Computed values

Sr₂Ru₃O₈ (space group C2/m), (1 1 0)-oriented surface, 10.8 Å film
functional: GGA-PBEsol
net spin moment: 0.00 μ_B/atom

Ga₂AlAsSe₃ (space group Cm)
functional: GGA-PBEsol
formation energy per atom: -0.55 eV per atom

InAlSb₂ (space group P3m1)
functional: MACE-MPA-0 (machine-learned potential)
volume per atom: 33.0 Å3/atom

Si₂Se (space group Cmcm), 2D sheet, 1 layer
functional: r2SCAN+rVV10
EA: 4.66 eV

BaCdP₂O₇ (space group P1̄)
functional: HSE
lattice parameter along the a axis: 5.681 Å
lattice parameter b: 7.090 Å
c-axis length: 7.691 Å

Ni2AlGe3 (space group C2221)
functional: LDA
D(E) averaged from about 0.4 eV below to about 0.4 eV above EF: 0.277 states/eV per atom

Tl₂HgSe₂ (space group Pbam), (0 1 0)-oriented surface, 5.7 Å film
functional: HSE
valence band maximum below the vacuum level: 5.29 eV

MnPd₉Ag₂ (space group P4/mmm), Pd-site Co (site 1 of 4), 1 in 18
functional: GGA-PBEsol
substitution energy: 0.55 eV

Ga₂AlAsSb₂ (space group P1)
functional: TASK
median energy of optical transitions: 4.438 eV

Ta₃NbCo₈ (space group P3m1), Co-site Fe (site 3 of 4), 1 in 24
functional: r²SCAN
remark: doubtful
cell spin magnetic moment: 39.25 μ_B

FrLuS₂ (space group R3̄m)
functional: sX-LDA
calculated band gap: 2.56 eV

Heusler ZrRu₂Sn, Sn-site Si, 1 in 8
functional: r2SCAN+SOC
substitution energy: -0.31 eV

CoRhNi2Cu3 (space group P21/m)
functional: PET-OMat-S (machine-learned potential)
B0: 151 GPa

Pd₂AuCu₂ (space group C2/m), (0 0 1)-oriented surface, 8.6 Å film
functional: WC
calculated band gap: 0.00 eV

AgCu₄Al₃ (space group P3m1)
functional: GGA-PBEsol
lowest q = 0 optical phonon frequency ν_opt (minus sign if imaginary): 40.69 1/cm

VMo₄Ir₅ (space group P4/mmm)
functional: HSE
calculated band gap: 0.00 eV